First-principles data

With r²SCAN+rVV10, we obtain for rhombohedral Y₇BBr₁₂ (No. 148) an energy above hull of 0.0 meV/atom, a cohesive energy of 4.57 eV/atom, a states at Fermi level of 0.12 per eV per atom, an unenhanced Sommerfeld coefficient of 5.8 mJ/(mol K²) and a density of 4.62 g/cm³.
With DFT-r2SCAN, we obtain for tetragonal ordered In₄.₅Ga₀.₅Bi (No. 123) an energy above hull of 90 meV/atom.
With DFT-r2SCAN, we obtain for orthorhombic Hf₆Cr₅Si₇ (No. 62) an energy above hull of 28 meV/atom.
With DFT-r2SCAN, we obtain for In6Sn5 (C2/m) an energy above hull of 84 meV/atom.
Calculations on hexagonal Rb₆AlS₄ (No. 186) with r²SCAN+rVV10 yield an energy above hull of 0.0 meV/atom, a cohesive energy of 3.22 eV/atom and a density of 3.07 g/cm³.
Calculations on hexagonal Nb₄InGeC₂ (No. 187) with DFT-r2SCAN yield an energy above hull of 33 meV/atom.
Calculations on orthorhombic TiMnFe (No. 74) with DFT-r2SCAN yield an energy above hull of 23 meV/atom.
With DFT-r2SCAN, we obtain for Cr6NiRh5 (Immm) an energy above hull of 14 meV/atom.
Calculations on tetragonal Hf₂CuAu₃ (No. 99) with DFT-r2SCAN yield an energy above hull of 42 meV/atom, a cohesive energy of 4.96 eV/atom, a states at Fermi level of 0.29 per eV per atom, an unenhanced Sommerfeld coefficient of 4.08 mJ/(mol K²) and a density of 15.93 g/cm³.
With r²SCAN+rVV10, we obtain for monoclinic Ba₆IrTe₂I₃ (No. 12) an energy above hull of 4 meV/atom, a cohesive energy of 4.10 eV/atom, a states at Fermi level of 0.43 per eV per atom, an unenhanced Sommerfeld coefficient of 12.2 mJ/(mol K²), a density of 5.43 g/cm³ and a formation energy with spin-orbit coupling of -1.562 eV/atom.
Calculations on triclinic In₅Ga₇ (No. 1) with DFT-r2SCAN yield an energy above hull of 64 meV/atom.
Calculations on orthorhombic Ho₆Co₂Al (No. 71) with DFT-r2SCAN yield an energy above hull of 7 meV/atom.
Calculations on tetragonal V₄CrMn₅ (No. 123) with DFT-r2SCAN yield an energy above hull of 6 meV/atom.
Calculations on monoclinic Ba₂IrOs₃O₁₂ (No. 5) with DFT-r2SCAN yield an energy above hull of 56 meV/atom, a states at Fermi level of 0.13 per eV per atom and an unenhanced Sommerfeld coefficient of 5.4 mJ/(mol K²).
With DFT-r2SCAN, we obtain for rhombohedral Ba₂LaRh₉ (No. 166) an energy above hull of 49 meV/atom.
Calculations on triclinic RbY₆C₂Br₁₂ (No. 2) with r²SCAN+rVV10 yield an energy above hull of 0.0 meV/atom, a cohesive energy of 4.76 eV/atom and a density of 4.35 g/cm³.
With DFT-r2SCAN, we obtain for rhombohedral Y₆IO₁₂ (No. 148) an energy above hull of 12 meV/atom, a cohesive energy of 6.33 eV/atom, a density of 5.40 g/cm³ and a formation energy with spin-orbit coupling of -3.165 eV/atom.
With DFT-r2SCAN, we obtain for trigonal Hf₂CuAuGa₂ (No. 156) an energy above hull of 21 meV/atom.
Calculations on triclinic K₆Co₃Cl₁₄ (No. 1) with r²SCAN+U+rVV10 yield an energy above hull of 45 meV/atom and a density of 2.41 g/cm³.
With DFT-r2SCAN, we obtain for monoclinic Fe₃Al₂B₂ (No. 10) an energy above hull of 3 meV/atom.
With r²SCAN+rVV10, we obtain for orthorhombic SbTe (No. 44) an energy above hull of 79 meV/atom, an unenhanced Sommerfeld coefficient of 0.14 mJ/(mol K²) and a formation energy with spin-orbit coupling of -0.029 eV/atom.
With DFT-r2SCAN, we obtain for orthorhombic VCoSi (No. 62) an energy above hull of 0.0 meV/atom and a cohesive energy of 5.24 eV/atom.
Calculations on cubic SmN (No. 225) with DFT-r2SCAN yield an energy above hull of 0.0 meV/atom.
With r²SCAN+U+rVV10, we obtain for triclinic V₆O₅F₁₉ (No. 1) an energy above hull of 21 meV/atom.
Calculations on orthorhombic Cr₆Rh₅Pt (No. 71) with DFT-r2SCAN yield an energy above hull of 5 meV/atom.
With r²SCAN+rVV10, we obtain for K2ThNpTe4 (P2/m) an energy above hull of 25 meV/atom.
Calculations on tetragonal Mn₃As (No. 139) with DFT-r2SCAN yield an energy above hull of 122 meV/atom, a cohesive energy of 3.29 eV/atom, a states at Fermi level of 0.53 per eV per atom, an unenhanced Sommerfeld coefficient of 5.00 mJ/(mol K²) and a density of 7.09 g/cm³.
Calculations on monoclinic La₆RuCl₁₁ (No. 12) with r²SCAN+rVV10 yield an energy above hull of 0.0 meV/atom, a cohesive energy of 5.02 eV/atom and a density of 4.41 g/cm³.
Calculations on tetragonal Ba₂NiRuSi₂ (No. 115) with r²SCAN+rVV10 yield an energy above hull of 0.0 meV/atom, a cohesive energy of 4.85 eV/atom, a states at Fermi level of 0.46 per eV per atom, an unenhanced Sommerfeld coefficient of 6.42 mJ/(mol K²) and a density of 5.10 g/cm³.
Calculations on tetragonal Ca₅P₃ (No. 140) with r²SCAN+rVV10 yield an energy above hull of 53 meV/atom, a cohesive energy of 3.94 eV/atom and a density of 2.47 g/cm³.
With DFT-r2SCAN, we obtain for tetragonal La₄FeZn₃ (No. 123) an energy above hull of 103 meV/atom, a states at Fermi level of 0.91 per eV per atom and an unenhanced Sommerfeld coefficient of 17.12 mJ/(mol K²).
Calculations on monoclinic Hf₄Zn₂In₅ (No. 10) with DFT-r2SCAN yield an energy above hull of 12 meV/atom.